Simulation summary

zinc-blende GaSb (F-43m), interstitial Ti by HSE06 hybrid DFT (remark: an unsure finite-size correction; a lower state may be missing; a charge may not be stable; this method missed its lab check on levels) → zero-phonon line for electron capture in charge state +2 0.72 eV, lattice reorganization energy λ (e⁻ capture, initial q = +2) 0.06 eV, photoluminescence peak energy for radiative recombination of a conduction-band electron with the defect in charge state +2 0.66 eV, photoluminescence linewidth at room temperature for recombination of a conduction-band electron with the defect in charge state +2 0.14 eV
cubic boron arsenide, interstitial Co by r2SCAN with HSE06 band edges (remark: a lower state may be missing) → zero-phonon transition energy for hole capture by the q = 0 defect 0.97 eV, reorganization energy for hole capture by the q = 0 defect 0.07 eV, PL FWHM (300 K, hole capture, initial charge 0) 0.14 eV
ordered Hf0.5Zr0.5O2 (Cmmm, No. 65), Si on the Zr site by r2SCAN with HSE06 band edges + a polaron self-interaction correction → zero-phonon line for electron capture in charge state +1 4.30 eV, lattice reorganization energy λ (e⁻ capture, initial q = +1) 1.30 eV, avg. phonon energy (e⁻ capture at q = +1) 55 meV, Huang–Rhys factor S (lower bound, electron capture, q = +1) 23.5, classical electron capture barrier ΔE_b (initial charge +1) 1.74 eV, photoluminescence linewidth at room temperature for recombination of a conduction-band electron with the defect in charge state +1 0.71 eV
YAG (yttrium aluminum garnet), interstitial Ta by HSE06 hybrid DFT (remark: a lower state may be missing; an unsure finite-size correction; this method missed its lab check on levels) → zero-phonon line for electron capture in charge state +5 3.34 eV, lattice reorganization energy λ (e⁻ capture, initial q = +5) 1.15 eV, avg. phonon energy (e⁻ capture at q = +5) 78 meV, Huang–Rhys factor S (lower bound, electron capture, q = +5) 14.7, classical electron capture barrier ΔE_b (initial charge +5) 1.05 eV, photoluminescence peak energy for radiative recombination of a conduction-band electron with the defect in charge state +5 2.19 eV
CuAu-ordered Ga0.5Al0.5As, Au on the Al site, ordered alloy by HSE06 hybrid DFT → zero-phonon transition energy for hole capture by the q = -2 defect 0.98 eV, reorganization energy for hole capture by the q = -2 defect 0.11 eV, mean phonon energy E_ph for capture of a hole by the -2 charge state 31 meV, lower bound to the Huang-Rhys S factor for hole capture at a centre in charge state -2 3.6, classical activation barrier to radiationless hole capture at a centre of charge -2 1.69 eV, emission peak energy for radiative hole capture in charge state -2 0.87 eV
tetragonal BTO, interstitial As by HSE06 hybrid DFT (remark: the perfect host is probably unstable at 0 K; a lower state may be missing; a charge may not be stable; this method missed its lab check on levels) → zero-phonon line for electron capture in charge state +4 2.15 eV, lattice reorganization energy λ (e⁻ capture, initial q = +4) 1.42 eV, avg. phonon energy (e⁻ capture at q = +4) 71 meV, Huang–Rhys factor S (lower bound, electron capture, q = +4) 20.1, classical electron capture barrier ΔE_b (initial charge +4) 0.09 eV
CaF2 (Fm-3m), interstitial O by DD-RSH-CAM (remark: a lower state may be missing; the guest may have taken a host atom's site; this method missed its lab check on levels) → zero-phonon transition energy for hole capture by the q = -1 defect 6.96 eV, reorganization energy for hole capture by the q = -1 defect 3.35 eV, emission peak energy for radiative hole capture in charge state -1 3.61 eV, PL FWHM (300 K, hole capture, initial charge -1) 1.04 eV
carbon (C) (Fd-3m, No. 227), substitutional Er by DD-RSH-CAM (remark: not converged with the cell's size; this method missed its lab check on levels) → zero-phonon line for electron capture in charge state 0 3.07 eV, lattice reorganization energy λ (e⁻ capture, initial q = 0) 0.38 eV, avg. phonon energy (e⁻ capture at q = 0) 69 meV, classical electron capture barrier ΔE_b (initial charge 0) 4.77 eV, photoluminescence peak energy for radiative recombination of a conduction-band electron with the defect in charge state 0 2.69 eV, photoluminescence linewidth at room temperature for recombination of a conduction-band electron with the defect in charge state 0 0.41 eV
β-gallium(III) oxide (C2/m, No. 12), interstitial Mn by r2SCAN with HSE06 band edges (remark: a lower state may be missing; an unsure finite-size correction) → zero-phonon line for electron capture in charge state +4 2.24 eV, lattice reorganization energy λ (e⁻ capture, initial q = +4) 1.23 eV, photoluminescence linewidth at room temperature for recombination of a conduction-band electron with the defect in charge state +4 0.73 eV
ScAl7N8 (Cm), interstitial Cr, an ordered alloy by DD-RSH-CAM (remark: a lower state may be missing; this method missed its lab check on levels) → zero-phonon transition energy for hole capture by the q = +2 defect 3.13 eV, reorganization energy for hole capture by the q = +2 defect 0.78 eV, mean phonon energy E_ph for capture of a hole by the +2 charge state 87 meV, classical activation barrier to radiationless hole capture at a centre of charge +2 1.76 eV, emission peak energy for radiative hole capture in charge state +2 2.35 eV, PL FWHM (300 K, hole capture, initial charge +2) 0.64 eV
t-zirconium dioxide, Ru on the Zr site by HSE06 hybrid DFT → zero-phonon transition energy for hole capture by the q = -1 defect 3.11 eV, reorganization energy for hole capture by the q = -1 defect 0.97 eV, mean phonon energy E_ph for capture of a hole by the -1 charge state 65 meV, lower bound to the Huang-Rhys S factor for hole capture at a centre in charge state -1 14.9, classical activation barrier to radiationless hole capture at a centre of charge -1 1.17 eV, emission peak energy for radiative hole capture in charge state -1 2.14 eV
zinc-blende Ge0.5Si0.5, Mn on the Si site by HSE06 hybrid DFT (remark: this method missed its lab check on levels) → zero-phonon line for electron capture in charge state 0 0.63 eV
α-quartz germania (P3121, No. 152), Fe on the Ge site by HSE06 hybrid DFT (remark: this method missed its lab check on levels) → zero-phonon line for electron capture in charge state 0 3.40 eV, lattice reorganization energy λ (e⁻ capture, initial q = 0) 1.35 eV, avg. phonon energy (e⁻ capture at q = 0) 90 meV, classical electron capture barrier ΔE_b (initial charge 0) 0.78 eV, photoluminescence peak energy for radiative recombination of a conduction-band electron with the defect in charge state 0 2.05 eV, photoluminescence linewidth at room temperature for recombination of a conduction-band electron with the defect in charge state 0 0.85 eV
WO3 (P21/c), S on O's site, on the 4e site with 2 W neighbours at a mean 1.97 Å by r2SCAN with HSE06 band edges (remark: a lower state may be missing) → zero-phonon transition energy for hole capture by the q = 0 defect 1.93 eV, reorganization energy for hole capture by the q = 0 defect 0.95 eV, mean phonon energy E_ph for capture of a hole by the 0 charge state 60 meV, lower bound to the Huang-Rhys S factor for hole capture at a centre in charge state 0 15.8, classical activation barrier to radiationless hole capture at a centre of charge 0 0.25 eV, PL FWHM (300 K, hole capture, initial charge 0) 0.62 eV
2H-tungsten diselenide, K on the W site by DD-RSH-CAM → zero-phonon transition energy for hole capture by the q = -2 defect 0.87 eV, reorganization energy for hole capture by the q = -2 defect 0.06 eV, emission peak energy for radiative hole capture in charge state -2 0.81 eV, PL FWHM (300 K, hole capture, initial charge -2) 0.13 eV
h-boron nitride, interstitial K by DD-RSH-CAM (remark: a lower state may be missing; this method missed its lab check on levels) → zero-phonon transition energy for hole capture by the q = 0 defect 5.93 eV, reorganization energy for hole capture by the q = 0 defect 0.63 eV, mean phonon energy E_ph for capture of a hole by the 0 charge state 93 meV, classical activation barrier to radiationless hole capture at a centre of charge 0 11.05 eV, emission peak energy for radiative hole capture in charge state 0 5.29 eV, PL FWHM (300 K, hole capture, initial charge 0) 0.59 eV
ordered Ge0.25Si0.75 (P-4m2, No. 115), Ir on the Si site, ordered alloy, 4-fold Si-coordinated 1c site, mean host bond length 2.36 Å by r2SCAN with HSE06 band edges (remark: this method missed its lab check on levels) → zero-phonon transition energy for hole capture by the q = 0 defect 0.52 eV
4H-SiC (P63mc), Cd on C's site, on the 2b site with 4 Si neighbours at a mean 1.88 Å by DD-RSH-CAM → zero-phonon line for electron capture in charge state +2 1.75 eV, lattice reorganization energy λ (e⁻ capture, initial q = +2) 0.23 eV, avg. phonon energy (e⁻ capture at q = +2) 76 meV, Huang–Rhys factor S (lower bound, electron capture, q = +2) 3.1, classical electron capture barrier ΔE_b (initial charge +2) 2.45 eV, photoluminescence peak energy for radiative recombination of a conduction-band electron with the defect in charge state +2 1.51 eV
trigonal yttrium oxyfluoride, interstitial N by r2SCAN with HSE06 band edges (remark: a lower state may be missing; the guest may have taken a host atom's site) → zero-phonon transition energy for hole capture by the q = -3 defect 3.60 eV, reorganization energy for hole capture by the q = -3 defect 1.18 eV, mean phonon energy E_ph for capture of a hole by the -3 charge state 45 meV, lower bound to the Huang-Rhys S factor for hole capture at a centre in charge state -3 26.3, classical activation barrier to radiationless hole capture at a centre of charge -3 1.23 eV, PL FWHM (300 K, hole capture, initial charge -3) 0.65 eV
2H-tungsten disulphide, Ir on the W site by r2SCAN+rVV10 with HSE06 band edges → zero-phonon transition energy for hole capture by the q = -1 defect 0.81 eV, reorganization energy for hole capture by the q = -1 defect 0.14 eV, mean phonon energy E_ph for capture of a hole by the -1 charge state 21 meV, lower bound to the Huang-Rhys S factor for hole capture at a centre in charge state -1 6.8, classical activation barrier to radiationless hole capture at a centre of charge -1 0.77 eV, PL FWHM (300 K, hole capture, initial charge -1) 0.21 eV
wurtzite AlN (P63mc), interstitial Ar by r2SCAN with HSE06 band edges (remark: the carriers may be the host's own; a lower state may be missing; not converged with the cell's size) → zero-phonon line for electron capture in charge state +1 3.74 eV, lattice reorganization energy λ (e⁻ capture, initial q = +1) 1.01 eV, avg. phonon energy (e⁻ capture at q = +1) 86 meV, Huang–Rhys factor S (lower bound, electron capture, q = +1) 11.7, classical electron capture barrier ΔE_b (initial charge +1) 1.86 eV, photoluminescence linewidth at room temperature for recombination of a conduction-band electron with the defect in charge state +1 0.72 eV
α-Si3N4 (P31c), Se on N's site, on the 6c site with 3 Si neighbours at a mean 1.73 Å by r2SCAN with HSE06 band edges (remark: this method missed its lab check on levels) → zero-phonon transition energy for hole capture by the q = -1 defect 4.06 eV, reorganization energy for hole capture by the q = -1 defect 1.48 eV, mean phonon energy E_ph for capture of a hole by the -1 charge state 83 meV, lower bound to the Huang-Rhys S factor for hole capture at a centre in charge state -1 17.8, classical activation barrier to radiationless hole capture at a centre of charge -1 1.12 eV, PL FWHM (300 K, hole capture, initial charge -1) 0.86 eV
rutile titania, Ru on the Ti site by DD-RSH-CAM → zero-phonon line for electron capture in charge state +1 2.22 eV, lattice reorganization energy λ (e⁻ capture, initial q = +1) 0.92 eV, avg. phonon energy (e⁻ capture at q = +1) 81 meV, Huang–Rhys factor S (lower bound, electron capture, q = +1) 11.3, classical electron capture barrier ΔE_b (initial charge +1) 0.47 eV, photoluminescence peak energy for radiative recombination of a conduction-band electron with the defect in charge state +1 1.31 eV
ferroelectric LN, W on the Nb site by DD-RSH-CAM (remark: a charge may not be stable) → zero-phonon transition energy for hole capture by the q = 0 defect 4.91 eV, reorganization energy for hole capture by the q = 0 defect 1.22 eV, mean phonon energy E_ph for capture of a hole by the 0 charge state 89 meV, lower bound to the Huang-Rhys S factor for hole capture at a centre in charge state 0 13.6, classical activation barrier to radiationless hole capture at a centre of charge 0 2.80 eV, emission peak energy for radiative hole capture in charge state 0 3.69 eV
ordered In0.125Al0.875N (Cm, No. 8), C on the In site, ordered alloy by DD-RSH-CAM (remark: a charge may not be stable; this method missed its lab check on levels) → zero-phonon transition energy for hole capture by the q = 0 defect 4.35 eV, reorganization energy for hole capture by the q = 0 defect 1.27 eV, mean phonon energy E_ph for capture of a hole by the 0 charge state 79 meV, lower bound to the Huang-Rhys S factor for hole capture at a centre in charge state 0 16.1, classical activation barrier to radiationless hole capture at a centre of charge 0 1.87 eV, emission peak energy for radiative hole capture in charge state 0 3.08 eV
zinc-blende ZnSe, As on the Zn site by DD-RSH-CAM → zero-phonon transition energy for hole capture by the q = 0 defect 1.99 eV, reorganization energy for hole capture by the q = 0 defect 0.82 eV, mean phonon energy E_ph for capture of a hole by the 0 charge state 13 meV, lower bound to the Huang-Rhys S factor for hole capture at a centre in charge state 0 61.6, classical activation barrier to radiationless hole capture at a centre of charge 0 0.42 eV, emission peak energy for radiative hole capture in charge state 0 1.17 eV
MgO (Fm-3m), interstitial Cu by r2SCAN with HSE06 band edges (remark: a lower state may be missing) → zero-phonon line for electron capture in charge state +2 5.36 eV, lattice reorganization energy λ (e⁻ capture, initial q = +2) 1.16 eV, avg. phonon energy (e⁻ capture at q = +2) 80 meV, classical electron capture barrier ΔE_b (initial charge +2) 3.78 eV, photoluminescence linewidth at room temperature for recombination of a conduction-band electron with the defect in charge state +2 0.75 eV
indium gallium zinc oxide (ZnInGaO4) (R3m, No. 160), W on the Ga site by DD-RSH-CAM → zero-phonon transition energy for hole capture by the q = +2 defect 2.96 eV, reorganization energy for hole capture by the q = +2 defect 1.10 eV, mean phonon energy E_ph for capture of a hole by the +2 charge state 87 meV, lower bound to the Huang-Rhys S factor for hole capture at a centre in charge state +2 12.6, classical activation barrier to radiationless hole capture at a centre of charge +2 0.79 eV, emission peak energy for radiative hole capture in charge state +2 1.87 eV
diamond-cubic germanium, interstitial Mn by r2SCAN with HSE06 band edges (remark: an unsure finite-size correction; a lower state may be missing; a charge may not be stable; this method missed its lab check on levels) → zero-phonon line for electron capture in charge state +2 0.48 eV, lattice reorganization energy λ (e⁻ capture, initial q = +2) 0.08 eV, avg. phonon energy (e⁻ capture at q = +2) 23 meV, Huang–Rhys factor S (lower bound, electron capture, q = +2) 3.6, classical electron capture barrier ΔE_b (initial charge +2) 0.48 eV, photoluminescence linewidth at room temperature for recombination of a conduction-band electron with the defect in charge state +2 0.16 eV
sinoite (disilicon dinitride oxide), vanadium on the Si site by DD-RSH-CAM (remark: this method missed its lab check on levels) → zero-phonon line for electron capture in charge state 0 4.48 eV, lattice reorganization energy λ (e⁻ capture, initial q = 0) 1.07 eV, avg. phonon energy (e⁻ capture at q = 0) 119 meV, Huang–Rhys factor S (lower bound, electron capture, q = 0) 9.0, classical electron capture barrier ΔE_b (initial charge 0) 2.71 eV, photoluminescence peak energy for radiative recombination of a conduction-band electron with the defect in charge state 0 3.41 eV
cristobalite-like GeSe2 (I-42d), La on Ge's site by DD-RSH-CAM (remark: a charge may not be stable; this method missed its lab check on levels) → zero-phonon line for electron capture in charge state 0 1.85 eV, lattice reorganization energy λ (e⁻ capture, initial q = 0) 0.87 eV, avg. phonon energy (e⁻ capture at q = 0) 17 meV, Huang–Rhys factor S (lower bound, electron capture, q = 0) 51.7, classical electron capture barrier ΔE_b (initial charge 0) 0.27 eV, photoluminescence peak energy for radiative recombination of a conduction-band electron with the defect in charge state 0 0.98 eV
zinc-blende gallium(III) phosphide (F-43m, No. 216), interstitial Ti by DD-RSH-CAM (remark: a lower state may be missing; this method missed its lab check on levels) → zero-phonon line for electron capture in charge state +2 1.44 eV, lattice reorganization energy λ (e⁻ capture, initial q = +2) 0.13 eV, avg. phonon energy (e⁻ capture at q = +2) 32 meV, Huang–Rhys factor S (lower bound, electron capture, q = +2) 4.1, classical electron capture barrier ΔE_b (initial charge +2) 3.22 eV, photoluminescence peak energy for radiative recombination of a conduction-band electron with the defect in charge state +2 1.31 eV